Ir$_{2}$SnY$_{5}$ [#140] by r2SCAN meta-GGA => total spin mag. moment incl. SO coupling 0.47 μB per formula unit
CsS$_{2}$Yb [#194] by r2SCAN+rVV10 => elastic tensor component C$_{11}$ 78.9 GPa, elastic tensor component C$_{12}$ 25.9 GPa, elastic tensor component C$_{13}$ 27.2 GPa, elastic tensor component C$_{33}$ 90.8 GPa, elastic tensor component C$_{44}$ 24.7 GPa
Au$_{5}$Ba$_{2}$Ge [#44] by r2SCAN meta-GGA => absorptive part of the interband relative permittivity at 3 eV 9.9, absorptive part of the interband relative permittivity at 5 eV 5.3
ordered Sr$_{0.5}$Ca$_{0.5}$MoO$_{4}$ [#119] by GW (G0W0@r2SCAN) => computed band gap 6.6 eV